{"formula": "Cd4HgS5", "sg": "P63mc", "xc": "PET-OMAD-S (machine-learned potential)", "lowest optical-branch frequency at the BZ center (negative for an imaginary mode) [1/cm]": 13.97}